{"compound": "Ca2PbS6U", "space_group": "R3", "method": "r2SCAN+rVV10", "mean Bader basin volume (Ca) [Å³]": 13.8, "mean Bader basin volume (Pb) [Å³]": 24.4, "mean Bader basin volume (U) [Å³]": 17.5, "mean Bader basin volume (S) [Å³]": 31.9}
{"compound": "La4O19Pt6", "space_group": "I23", "method": "DFT-r2SCAN", "states at the Fermi level [per eV per atom]": 0.33}
{"compound": "AsCuTe2", "space_group": "Pnma", "method": "r2SCAN+rVV10", "hole mass (along b) [m_e]": 0.34, "hole mass (along c) [m_e]": 0.74, "hole mass (along a) [m_e]": 1.9}
{"compound": "Mn2Ni9Sn", "space_group": "P4/mmm", "method": "DFT-r2SCAN", "states at the Fermi level per eV per atom of its element (Mn 3d)": 0.20, "states at the Fermi level per eV per atom of its element (Ni 3d)": 0.52, "states at the Fermi level per eV per atom of its element (Sn 5s)": 0.046, "states at the Fermi level per eV per atom of its element (Sn 5p)": 0.23}
{"compound": "CaGeNNi", "space_group": "P4/nmm", "method": "DFT-r2SCAN", "nearest neighbours (Ge–N) [Å]": 1.81, "nearest neighbours (Ni–Ge) [Å]": 2.34, "nearest neighbours (Ca–N) [Å]": 2.37}
{"compound": "Fe3Ni4Rh", "space_group": "Pmma", "method": "DFT-r2SCAN", "states at the Fermi level [per eV per atom]": 0.66}
{"compound": "Ba2LaNpS6", "space_group": "P21/c", "system": "237Np Mössbauer spectrum", "method": "r2SCAN+rVV10", "isomer shift against NpAl2 (Np) [mm/s]": -22}
{"compound": "BaIr2Sr3", "space_group": "C2/m", "method": "r2SCAN+rVV10", "elastic constant (C11) [GPa]": 38.9, "elastic constant (C12) [GPa]": 11.1, "elastic constant (C13) [GPa]": 8.0, "elastic constant (C22) [GPa]": 91.2, "elastic constant (C23) [GPa]": 16.1, "elastic constant (C33) [GPa]": 40.3}
{"compound": "F6PdPt", "space_group": "R-3", "method": "DFT-r2SCAN", "elastic constant (C15) [GPa]": 5.7}
{"compound": "Ca3TeO6", "space_group": "P21/c", "method": "DFT-r2SCAN", "bulk modulus [GPa]": 126}
{"compound": "InPdPt6", "space_group": "P4/mmm", "method": "DFT-r2SCAN", "mean interband ε2 from 800 to 2500 nm": 54}
{"compound": "LiAgS", "space_group": "Fddd", "method": "DFT-r2SCAN", "mean Bader charge (Li) [e]": 0.89, "mean Bader charge (Ag) [e]": 0.29, "mean Bader charge (S) [e]": -1.18}